Simulation summary

crystal & space group & functional & result \\
\hline
AuBiCs2 & Cmcm & r2SCAN+rVV10 & ΔEf -0.54 eV per atom \\
C15 TiCo2 & Fd-3m & DFT (r2SCAN) & calculated energy gap 0.00 eV \\